Simulation summary

Formula	Space group	Theory	Volume [Å³ per atom]
MnNa2GeO4	Pc	r2SCAN+U	13.9
Cs12S3I5	P-62m	r2SCAN+rVV10	54.9
AlMg30CuO32	P4/mmm	HSE06	9.3
SnMgAsP	I2_12_12_1	r2SCAN	26.2